Simulation summary

| formula | space group | case | theory | remark | result |
|---|---|---|---|---|---|
| CuAlF6 | P-3 | -0.8% biaxial strain in the (0001) plane | DFT-PBEsol | doubtful | net spin moment 0.08 μ_B/atom |
| Tl$_2$SnH$_5$F | I4mm | - | DFT-r2SCAN | - | median of the optical transition energies 5.746 eV |